Simulation summary

formula; system; theory; net Hirshfeld charge on the Ga atom [e]; minimum Hirshfeld charge on a single Br atom [e]; most positive Br net atomic charge by Hirshfeld partitioning [e]; Hirshfeld charge on the dimethyl ether ligand [e]; net Hirshfeld spin population at the Ga site; minimum stockholder (Hirshfeld) spin population at an individual Br atom
gaseous GaBr3(OMe2)⁺; doublet, cation of: tribromo(dimethyl ether)gallium; ωB97X-D3(BJ); 0.45; -0.05; 0.10; 0.40; 0.01; 0.00